| compound | space group | system | theory | remark | mean atomic volume [Å³/atom] |
|---|---|---|---|---|---|
| Fe2CoMn | R3m, No. 160 | -1.5% biaxial strain in the (0001) plane | GGA-PBE | doubtful | 10.5 |
| BaPbTi2O6 | Pmm2, No. 25 | +0.8% biaxial strain in the (010) plane | GGA-PBEsol | - | 12.8 |